[DFT (r2SCAN)] orthorhombic InAlPAs (Pmm2), uniaxial strain ∥ [001]: -0.75% (remark: without LO-TO splitting): highest zone-center phonon frequency = 412 cm⁻¹
[DFT (PBEsol)] trigonal Cr2WRh9 intermetallic (P-3m1) (remark: without LO-TO splitting): highest zone-center phonon frequency = 267 cm⁻¹
[MACE-MPA-0 (machine-learned potential)] La2AgSi (Pmmm) (remark: doubtful: it relaxed to a cell whose proportions differ from the given one's by over 8%; without LO-TO splitting): highest zone-center phonon frequency = 172 cm⁻¹
[MACE-MPA-0 (machine-learned potential)] orthorhombic Y2MnV3Al4C2 (Fmmm) (remark: not the ground state; without LO-TO splitting): highest zone-center phonon frequency = 638 cm⁻¹
[rVV10] CuSiSO2 (Pmc21), at 1 GPa (remark: without LO-TO splitting): highest zone-center phonon frequency = 904 cm⁻¹
[DFT (PBEsol)] monoclinic TiPt2Ge3 (titanium platinum germanide) (Pm) (remark: without LO-TO splitting): highest zone-center phonon frequency = 309 cm⁻¹
[PET-OMAD-S+D3(BJ) (machine-learned potential)] rhombohedral HfSn2S6 (hafnium tin sulfide) (R-3), pressure: 1.5 GPa (remark: without LO-TO splitting): highest zone-center phonon frequency = 338 cm⁻¹
[hybrid DFT (HSE06)] orthorhombic TiAl2 intermetallic (Cmmm), -3% biaxial strain parallel to (100) (remark: without LO-TO splitting): highest zone-center phonon frequency = 390 cm⁻¹